r2SCAN with HSE06 band edges run on Ga₇AlAs₈ in F4̄3m, no. 216, Co_Al center, an ordered alloy, in the growth that favours it most, with chemical potentials relative to the elements of -0.17 eV for Co and -0.91 eV for Al (remark: not checked against measurements) finished: formation energy with Fermi level at valence band top (charge 0) = 1.41 eV, formation energy with Fermi level at valence band top (charge -1) = 1.62 eV, formation energy with Fermi level at valence band top (charge -2) = 3.29 eV, formation energy with Fermi level in mid gap = 0.88 eV
r2SCAN with HSE06 band edges run on YAG (yttrium aluminum garnet), Ir_Al center, on the 16a site with 6 O neighbours at a mean 1.92 Å, in the growth that favours it most, with chemical potentials relative to the elements of 0 eV for Ir and -6.28 eV for Al (remark: an unsure finite-size correction; not checked against measurements) finished: formation energy with Fermi level at valence band top (charge +3) = -3.89 eV, formation energy with Fermi level at valence band top (charge -3) = 18.55 eV, formation energy with Fermi level at valence band top (charge -4) = 24.35 eV